Calculated properties

## α-cristobalite SiO2(101) with 4.9 F per nm², etch step (*O)SiF3 + CF3(g) → *O• + SiF3(CF3)(g) (CF3• breaking the last Si-O back bond, from the Si side; once the site has reacted with 2 HF), 1.63 nm² cell
rev-vdW-DF2//r2SCAN+rVV10 results
remark: not checked against measurements
ΔE_ads prior to reaction (< 0 when bound): -0.10 eV
E_rxn (non-interacting products minus non-interacting reactants): 2.35 eV
relative energy of the adsorbed product state (separated reactants = 0): 1.99 eV
E_des of the gaseous product: 0.36 eV